Simulation summary

Compound	Symmetry	Case	Functional	Result
orthorhombic ordered Sc0.875Al0.125N	Cmmm, orthorhombic	-	PET-OMat-S (machine-learned potential)	atomic volume 11.2 Å3/atom
rhombohedral CaPbF6	R-3, rhombohedral	-	r²SCAN	enthalpy of formation -2.82 eV atom⁻¹
orthorhombic B4PAsSb2	Amm2, orthorhombic	(010) plane strained biaxially by +1.5%	GGA-PBEsol	atomic volume 15.5 Å3/atom
monoclinic PbMgSSe	C2/m, monoclinic	-	evGW0@r²SCAN	calculated band gap 2.49 eV
monoclinic ordered In0.5Al0.25Ga0.25Te	Cm, monoclinic	-	r²SCAN	atomic volume 32.5 Å3/atom
rhombohedral FrKF2	R-3m, rhombohedral	-	GGA-PBEsol	static dielectric constant κ 9.1
trigonal Ag4CuIn	P3m1, trigonal	-	GGA-PBEsol	ρ × λ parallel to the c axis 11.57 10⁻¹⁶ Ω m²
RuCu3Ni2	P3m1	-	GGA-PBEsol	polycrystalline transverse sound velocity 2.635 km s⁻¹; Debye temperature from elastic wave velocities 390.4 K
monoclinic HgSnSTe	C2/m, monoclinic	with the lattice vectors of PbSnSTe	HISS	electronic density of states near the Fermi level (within about 0.2 eV) 0.333 states/eV per atom
InAlO3	R3m	-	WC	conduction-band effective mass 0.26 m_0
rhombohedral RbIrS2	R3m, rhombohedral	-	GGA-PBEsol	min. optical phonon freq. at Γ (imag. as negative) 78.63 cm-1; mean high-frequency relative permittivity 9.037; isotropic average of the lattice thermal conductivity tensor at room temperature 15.44 W/mK; basal-plane (⊥ c) lattice thermal conductivity at room temperature 21.32 W/mK; c-axis κ_lat at room temperature 3.680 W/mK; isotropic average of the lattice thermal conductivity tensor at room temperature in the absence of isotopic disorder 16.07 W/mK
orthorhombic TaPd2	Immm, orthorhombic	-	HSE06	electronic density of states near the Fermi level (within about 0.2 eV) 0.455 states/eV per atom; Fermi-surface average of vF 6.081 10⁵ m/s
monoclinic Fr3HBrCl	C2/m, monoclinic	-	r²SCAN	atomic volume 44.3 Å3/atom
rhombohedral Ga5N2AsSb2	R3m, rhombohedral	-	GGA-PBEsol	single-crystal elastic constant C33 148.4 GPa; single-crystal elastic constant C44 26.41 GPa; Poisson's ratio νH in the Hill approximation 0.370; isotropic aggregate VP 4.073 km s⁻¹; polycrystalline transverse sound velocity 1.851 km s⁻¹; Debye temperature from elastic wave velocities 229.0 K
cubic Ir7Rh	Fm-3m, cubic	-	PET-OMat-S (machine-learned potential)	enthalpy of formation -0.01 eV atom⁻¹
rhombohedral ordered W1.5Mo1.5Sn0.5Ge0.5	R3, rhombohedral	with the lattice vectors of Nb3Mo3SnGe	optB88-vdW	electronic density of states near the Fermi level (within about 0.2 eV) 0.528 states/eV per atom